{"compound": "RbScTe2", "space_group": "R-3m", "method": "r2SCAN+rVV10", "atomic volume [Å^3/atom]": 33.8}